{"compound": "(Al_Hf, V_O) defect pair at the 180° domain wall parallel to (100) in the polar orthorhombic Pca2₁ phase of HfO2", "system": "tetragonal mode preserved across the wall, polar layers in registry, charge state +1, defect pair at (0, 0, 0) and (0.25, -0.25, 0.25) in the nonpolar parent cell, 3-fold coordinated O site, one pair per 51 Å² of wall, wall motion with O remaining inside its cation tetrahedron", "method": "r²SCAN+rVV10", "remark": "not checked against measurements; the wall slides freely from some places; the fixed cell favours places midway through a step; depends on the cell's width; a well on the path isn't counted; uncorrected for its images' field, which can attract the wall", "maximum cumulative energy rise as the domain wall passes the defect, easier direction [eV]": 0.563, "largest overall uphill energy for the domain wall to get past the defect, harder of the two directions [eV]": 1.282}